Computed values

Compound  Space group  System  Method  Remark  Result  lab value
La₂FeAlO₆  I4/m  -  HISS  not the ground state  lowest q = 0 optical phonon frequency ν_opt (minus sign if imaginary) -74.18 1/cm  -
Zr₂AuAg  I4/mmm  -  PET-OMat-S (machine-learned potential)  -  lowest q = 0 optical phonon frequency ν_opt (minus sign if imaginary) 89.09 1/cm  -
α-germanium telluride  R3m  -  DFT-r2SCAN  -  lowest q = 0 optical phonon frequency ν_opt (minus sign if imaginary) 106.3 1/cm; mean phonon thermal conductivity κph at a temperature of 300 K 3.479 W m-1 K-1; phonon thermal conductivity κph in the plane normal to c at 300 K 4.250 W m-1 K-1; κL,c(300 K) 1.936 W m-1 K-1; mean phonon thermal conductivity κph at 300 K, excluding phonon-isotope scattering 3.582 W m-1 K-1  thermal conductivity 4.4 W/(m K), thermal conductivity 3.37 W/(m K) (rhombohedral, polycrystal, 7.8e+20 carriers per cm³, 298 K, lattice part)
SrMgSb  I4/mmm  pressure: 8 GPa  PBEsol+D3  -  lowest q = 0 optical phonon frequency ν_opt (minus sign if imaginary) 70.09 1/cm  -